Calculated properties

compound & system & method & remark & result \\
\hline
amorphous In-Zn oxide (In:Zn = 1:2) & Zn atom (neighbours O at 1.94, 2.00 and 2.03 Å; H at 1.61 Å; nearest metal Zn at 2.71 Å; 1.61 Å from the defect) at an O vacancy holding one H (charge +1; as H on metal; the missing O was bonded to 1 In and 3 Zn; nearest metals Zn at 1.6 Å, Zn at 2.3 Å, In at 2.3 Å, Zn at 2.9 Å and Zn at 3.6 Å) & r²SCAN ΔSCF & not checked against measurements; a learned potential made the glass; includes a lasting rearrangement of the glass; without the cell's charged background, about 0.2 eV higher per unit of positive charge & Zn 2p BE shift vs. mean Zn BE of the defect-free film 0.22 eV \\
TiO$_{2}$:Hf (rutile, 1 Hf_Ti in 8 f.u.) & (101) film clamped to the lattice of IrO2, space group P-1, the ideal rutile cell's axes & PBEsol on r²SCAN+rVV10 geometries & not checked against measurements; for one orientation of the dopants & average BEC of O along a -3.16 e; average Born effective charge of O along the b axis -2.99 e; site-averaged BEC of O along c -3.66 e \\
gaseous SiHBr3 & 10 Pa in 100 Pa of N2 & unimolecular rate theory on ωB97M-V//PBE0-D3(BJ) & this method missed its lab check on main-group rates & common logarithm of the total one-step unimolecular decomposition rate constant, in s⁻¹, at 100 °C -22.7; common logarithm of the total one-step unimolecular decomposition rate constant, in s⁻¹, at 200 °C -15.0; common logarithm of the total one-step unimolecular decomposition rate constant, in s⁻¹, at 300 °C -10.0; common logarithm of the total one-step unimolecular decomposition rate constant, in s⁻¹, at 400 °C -6.6; temperature giving a total first-order rate constant of 0.01 s⁻¹ for one-step unimolecular decomposition 615 °C \\
Mo at the symmetric [1$\bar{1}$00] tilt grain boundary with (11$\bar{2}$3) boundary plane in hcp Ru & one solute atom per 0.83 nm² & r2SCAN & this method missed its lab check & energy change on moving the solute from a substitutional site in bulk Ru to the most stable segregation site -0.34 eV \\
substitutional Rh at the Co site 0.7 Å below the Si-terminated CoSi$_{2}$(111) surface & - & r²SCAN+rVV10 on rescaled rev-vdW-DF2 geometries & the same calculation in rev-vdW-DF2 missed its lab check on pure metals; the thin clean slab is slightly more stable with its upper planes slid & formation energy of substitutional Rh on the Co site, referenced to solid Rh and ferromagnetic solid Co -0.56 eV; seg. energy (ref. like site at depth 3.8 Å, negative favors this site) -0.40 eV \\
amorphous indium gallium zinc oxide with an atomic ratio of In:Ga:Zn = 1:3:2 & O atom (bonded to 1 In, 1 Ga and 1 Zn at 1.81 to 2.09 Å), defect-free, quenched sample 4 & HSE06 on r²SCAN geometries & such values missed their lab check; a learned potential made the glass & ¹⁷O NMR quadrupolar coupling parameter C_Q 5.21 MHz \\
gas-phase dissociative ionization e⁻ + 2-C5F8 → C2F5⁺ + CF3CC + 2 e⁻ & parent molecule: octafluoro-2-pentyne & r²SCAN-D4//ωB97X-D3(BJ) & - & 0 K thermochemical limit for the reaction 14.28 eV \\
amorphous SiO$_{2}$ surface with an OH density of 4.1 nm⁻² & reaction O-[C6H15Si]* + HfCp(NMe2)3 → O-Hf(C5H5)(NMe2)2* + [C6H15Si]NMe2 (HfCp(NMe2)3 = (cyclopentadienyl)tris(dimethylamido)hafnium) at a full inhibitor layer of butyl(dimethylamino)dimethylsilane (bound by SiMe2(nBu)(NMe2) + H* → SiC6H15* + C2H7N; 2.1 per nm²), 1.45 nm² cell & HSE06-D3(BJ)//r²SCAN+rVV10 & not checked against measurements; a higher saddle may lie on the way; from a constrained structure, not a true saddle; one patch of a glass that a learned potential made; the slab has a lower form & saddle-point energy relative to the isolated reactants 2.33 eV; reaction barrier from the adsorbed state 3.16 eV \\
the gas-phase ion-pair formation e⁻ + MoO2(OMe)2 → MoO2(OMe)⁻ + OCH3⁺ (rearranged) + e⁻ & - & B2GP-PLYP-D3(BJ)//ωB97X-D3(BJ) & not checked against measurements & 0 K thermochemical limit for the reaction 9.76 eV \\
clean molybdenum (110) surface & reaction MoO2Cl2 → MoO2Cl* + Cl* at a full inhibitor layer of bis(dimethylamino)dimethylsilane (bound by SiMe2(NMe2)2 → SiC6H17N2* + ½ H2; 2.0 per nm²), less one molecule per cell,, 1.54 nm² cell & optB88-vdW//r²SCAN+rVV10 & not checked against measurements & ΔE, separated reactants → adsorbed products -5.02 eV \\
amorphous indium gallium zinc oxide with an atomic ratio of In:Ga:Zn = 2:3:1 & Zn atom (bonded to 4 O; 3.73 Å from the defect) at interstitial H (charge -1; as a hydroxyl; nearest metals Ga at 2.3 Å, Ga at 2.4 Å, Ga at 2.5 Å, In at 2.5 Å and In at 2.8 Å) & r2SCAN & such values missed their lab check; a learned potential made the glass; it may ionize in a larger cell; metals trap two of the electrons, and in HSE06 such forms are almost never as stable as charge +1 & C_Q(⁶⁷Zn) -23.6 MHz; quadrupolar asymmetry 0.47 \\
Ge-H bond scission by HF in Ge(GeH$_{3}$)$_{2}$F-H (a Ge model cluster) in water & 3 further explicit waters, etchant at 1 mol/L, associative path & r²SCAN-D4/SMD//B3LYP-D4 & this method missed its lab check; ωB97M-V's barriers for Ge and SiGe are far above those from measured etch rates & effective activation Gibbs energy at 25 °C (maximum rise above the lowest preceding minimum, reactants included) 100.7 kJ/mol; log10(k$_{Eyring}$/s⁻¹) per bond at 25 °C with 1 mol/L etchant -4.9 \\
a-Si$_{3}$N$_{4}$ with 4.3 NH$_{2}$/nm² and 4.3 NH/nm² & reaction N-H* + Mo(NMe2)4 → N-Mo(NMe2)3* + HNMe2 (Mo(NMe2)4 = tetrakis(dimethylamido)molybdenum), 1.16 nm² cell & optB88-vdW//r²SCAN+rVV10 & not checked against measurements; a structure isn't fully relaxed; its edge-sharing tetrahedra may be unusually reactive; one patch of a glass that a learned potential made; the gaseous product is hardly bound there; the slab has a lower form & ΔE, separated reactants → adsorbed products -0.51 eV \\
amorphous indium gallium zinc oxide with an atomic ratio of In:Ga:Zn = 3:1:1 & Ga atom (bonded to 5 O at 1.83 to 2.27 Å), defect-free, quenched sample 1 & r²SCAN with semicore states & such values missed their lab check; a learned potential made the glass & gallium-71 quadrupolar coupling C_Q 25.6 MHz \\
Al/Rh-terminated RhAl(110) with adsorbed Al(CH$_{3}$)Cl$_{2}$ & - & detailed balance with unit sticking on r²SCAN+rVV10//rev-vdW-DF2 & the same calculation in rev-vdW-DF2 missed its lab check on binding energies; some starts fell apart, so it may be short-lived & lg(k$_{des}$/s⁻¹) at T = 200 °C -4.5; lg(k$_{des}$/s⁻¹) at T = 300 °C -0.9; lg(k$_{des}$/s⁻¹) at T = 400 °C 1.7 \\
SiO$_{2}$ on strained Si$_{0.75}$Ge$_{0.25}$(001), lattice-matched in-plane to Si & Si dangling bond (backed by two Si and one Ge, a model of the Pb1 centre) near the interface, 1.0 Å into the Si0.75Ge0.25 from interface 1, total charge 0, reaction: Si-H + HF → Si-F + H2 & RPBE + transition-state theory with a kT/h prefactor & one path at one site in one model; the reactants have a lower arrangement; not checked against measurements & common logarithm of the forward rate coefficient in s⁻¹, with zero-point correction, at 125 °C -3.5; common logarithm of the forward rate coefficient in s⁻¹, with zero-point correction, at 400 °C 3.4 \\